Simulation summary

| compound | symmetry | case | experimental value | method | remark | formation energy from the elements [eV/atom] |
|---|---|---|---|---|---|---|
| ZnCrO2 | Cmmm | - | - | DFT-PBEsol | - | -1.2 |
| Ru3Co5 | Cmmm | - | - | PET-OMat-S (machine-learned potential) | - | 0.2 |
| Ba2IrAu | R3m | - | - | SevenNet-l3i5 (machine-learned potential) | - | -0.4 |
| VPt3Se4Te4 | P3m1 | ferromagnetic order | - | DFT (LDA) | doubtful: it includes the strain energy of another functional's geometry | -0.3 |
| Y5CN4 | I4/m | - | - | WC | doubtful: it includes the strain energy of another functional's geometry | -1.7 |
| Cs2HAuCl6 | I4/mmm | - | - | MS-PBEl | doubtful: it includes the strain energy of another functional's geometry | -1.1 |
| Au3AgIn3Sb2 | C2221 | - | - | PET-OMAD-S (machine-learned potential) | - | -0.1 |
| W6Ru7 | R-3m | - | - | DFT (LDA) | doubtful: it includes the strain energy of another functional's geometry | 0.2 |
| C22I14 | C2/m | - | - | DFT (LDA) | doubtful: it includes the strain energy of another functional's geometry | 0.4 |
| TiPtO4 | Cmmm | - | - | DFT (LDA) | doubtful: it includes the strain energy of another functional's geometry | -2.1 |
| Sc3Fe2Cu | P4/mmm | - | - | MACE-MPA-0 (machine-learned potential) | - | -0.1 |
| Pd3Te8 | R-3 | - | - | DFT-PBEsol | - | -0.3 |
| MgHg3S4 | C2/m | - | - | DFT-HSE06 | - | -0.4 |
| CdSnAsP | Ama2 | C2-type order, 58% pairs of dissimilar atoms | - | PET-OMat-S (machine-learned potential) | - | -0.1 |
| Ba2SrUO6 | Fm-3m | - | Ba2SrUO6 (perovskite type): formation enthalpy -3.376 eV/atom (298.15 K, solution calorimetry) | DFT-r2SCAN | - | -3.3 |
| HgNi2O4 | Fd-3m | - | - | PBE+U | - | -0.8 |